Computed values

Task: estimate the PET-OMat-S (machine-learned potential) result for the Sn_In defect (9-fold site) in In3AuCo (space group P3m1) (substituted fraction x = 1/18).
Answer: energy of substitution 0.03 eV

Q: What does PET-MAD-S 1.6 (machine-learned potential) give for the Ge_Sb defect (site 1 of 4) in ordered In0.75Al0.25As0.5Sb0.5 (space group Cm) (substituted fraction x = 1/8)?
A: The energy of substitution is 0.76 eV.

Task: estimate the PET-OMAD-S+D3(BJ) (machine-learned potential) result for the Al_Zn defect (site 2 of 4) in Zn4Hg2S3Se3 (space group P1) (substituted fraction x = 1/8).
Answer: energy of substitution -0.09 eV

Q: What does DFT-HSE06 give for the Si_N defect (next to 4 In and 2 Sc) in In3Sc2YN6 (space group Pmmm) (substituted fraction x = 1/24)?
A: The energy of substitution is 5.18 eV.

Q: What does DFT (LDA) give for the Na_Cu defect in chalcopyrite CuBS2 (substituted fraction x = 1/10) (remark: doubtful: it includes the strain energy of another functional's geometry)?
A: The energy of substitution is -0.47 eV.

Task: estimate the DFT-PBEsol result for Ru substituting for W in WGe2 (space group I4/mmm) (1 in 9).
Answer: energy of substitution 0.02 eV

Q: What does DFT-PBEsol give for Ag substituting for Pd in PdNiGa (space group P4/nmm) (1 in 8)?
A: The energy of substitution is 0.76 eV.

Q: What does rev-vdW-DF2 give for Al substituting for In in chalcopyrite AgInS2 (space group I-42d) (1 in 8) (remark: doubtful: it includes the strain energy of another functional's geometry)?
A: The energy of substitution is -1.47 eV.

Task: estimate the MS1 result for the W_Ti defect (site 3 of 3) in Ti3NbHfC5 (space group R3m) (substituted fraction x = 1/12) (remark: doubtful: it includes the strain energy of another functional's geometry).
Answer: energy of substitution 1.97 eV

Task: estimate the DFT-r2SCAN result for the Co_Mo defect (12-fold site) in Mo3B2 (space group P4/mbm) (substituted fraction x = 1/18) (remark: doubtful).
Answer: energy of substitution 0.05 eV

Q: What does optB88-vdW give for the Bi_Se defect (next to 1 Pt and 2 Sn) in PtSn2Se6 (space group C2/m) (substituted fraction x = 1/18) (remark: doubtful: it includes the strain energy of another functional's geometry)?
A: The energy of substitution is 1.13 eV.

Task: estimate the r2SCAN+rVV10 result for the Ti_Cr defect in CrHf2Si2 (space group P4/mbm) (substituted fraction x = 1/6) (remark: doubtful: it includes the strain energy of another functional's geometry).
Answer: energy of substitution -0.96 eV